Computed values

Crystal	Symmetry	System	Method	Remark	Calculated band gap [eV]
Ba2LaRuO6	R-3	-1.5% biaxial strain in the (0001) plane	GW (G0W0@r2SCAN)	not the ground state	1.86
Mg2Ge3O8	C2/m	-	HSE06	-	5.32